Computed values

According to HSE06, an O vacancy with 2 N in place of 2 O beside it near the interface of amorphous Al2O3 on bixbyite In2O3(001) (0.1 Å into the amorphous Al2O3 from interface 1) (remark: one site in one model; includes a wider rearrangement of the stack; this method missed its lab check) has a +3/+2 transition level above the VBM of bixbyite In2O3 of 1.04 eV and a +2/0 transition level above the VBM of bixbyite In2O3 of 1.72 eV.